* N on O's site in amorphous InGaZnO4 (cooled at 3 K/ps), at an O site originally bonded to Ga at 1.84 Å, Ga at 1.86 Å, In at 2.20 Å: DD-PBE0 (remark: a learned potential made the glass; not checked against measurements, and a related check on crystals missed; one site in one model; includes a lasting rearrangement of the glass) transition level (1+/1-) below Ec 1.66 eV, transition level (1+/1-) above Ev 2.01 eV
* cobalt metal [#194], N bound to a monovacancy, ferromagnetic: PBEsol on rescaled RPBE geometries (remark: not checked against measurements) log₁₀(N_vac/N_host) for a trapped N fraction of 0.5 at T = 100 °C -8.2, log₁₀(N_vac/N_host) for a trapped N fraction of 0.5 at T = 400 °C -4.9, log₁₀(N_vac/N_host) for a trapped N fraction of 0.5 at T = 800 °C -3.4
* gaseous W(CO)5(CNMe)⁺, doublet, cation of: pentacarbonyl(methyl isocyanide)tungsten: ωB97X-D3(BJ) q_Hirshfeld(W) 0.15 e, minimum Hirshfeld charge on a single CO ligand 0.10 e, maximum Hirshfeld partial charge among the CO ligands 0.12 e, Hirshfeld charge on the methyl isocyanide ligand 0.33 e, unpaired spin population on tungsten from Hirshfeld analysis 0.63, minimum Hirshfeld spin population on a single CO ligand 0.05
* bare Mo(110) surface, reaction MoCl5 → MoCl4* + Cl* at a full inhibitor layer of 1-octanethiol (bound by OctSH → C8H17S* + ½ H2; 5.9 per nm²), less one molecule per cell,, 1.54 nm² cell: rev-vdW-DF2//r2SCAN+rVV10 (remark: not checked against measurements; the inhibitors move aside, over an unknown barrier; the reference layer relaxed to a lower form; the top may be a constrained point on the way into the layer) saddle-point energy relative to the isolated reactants -0.14 eV